Computed values

- Y3ScGaInN6 [Cm]: PBE (remark: doubtful: it includes the strain energy of another functional's geometry) alloy formation enthalpy from the Cm parent compounds Y3Sc2InN6 and Y3Ga2InN6 -3.264 meV per atom